{"compound": "ordered GeS0.5Te0.5", "space_group": "Pmc21", "system": "isolated sheet, 2-layer stack", "method": "rVV10", "remark": "doubtful", "ionization potential [eV]": 4.49}
{"compound": "Sr2NF(001) surface", "space_group": "Fd-3m", "system": "thickness t = 10.6 Å", "method": "vdW-DF2", "ionization potential [eV]": 3.02}